Simulation summary

Sn on C's site in Ta2AlC [P63/mmc] was studied in DFT (r2SCAN), where its magnetic moment on the Sn atom equals 0 μB, its relaxation volume ΔV_rel equals 24.4 Å3, its shortest Sn-Ta interatomic distance equals 2.49 Å and its shortest Sn-C interatomic distance equals 3.09 Å.